HSE06 gives the (Sc_Hf–Vac_O) defect complex in monoclinic hafnia (space group P2_1/c) (charge 0, spin 1/2, on the O site with 3 Hf at a mean 2.08 Å, about C1 symmetry, nucleus: Hf with 7 O at 2.05 to 2.25 Å, 3.38 Å from the atom with the most spin) (remark: hardly checked against measurements for such a metal; the orbital term is left out, and may be large; the isotropic part lacks core polarization) a Hf-177 isotropic HFCC of 16.2 MHz and a dipolar ¹⁷⁷Hf hyperfine coupling constant T (A∥ = a_iso + 2T) of 0.42 MHz.

r2SCAN+rVV10 gives the reaction O-Sn(NMe2)3* + H2 → O-SnH(NMe2)2* + HNMe2 (co-reactant's ligand exchange; following O-H* + Sn(NMe2)4 → O-Sn(NMe2)3* + HNMe2; the grafted Sn is bonded to one O of the surface) on α-cristobalite SiO2(101) with a single-silanol density of 4.9 nm⁻² (1.63 nm² cell) (remark: not checked against measurements) a reactant E_ad (negative for exothermic adsorption) of -0.10 eV, an E(separated products) − E(separated reactants) of -0.01 eV, a ΔE_rxn from separated reactants to products still adsorbed on the surface of -0.67 eV and an energy required to desorb the gaseous product of 0.66 eV.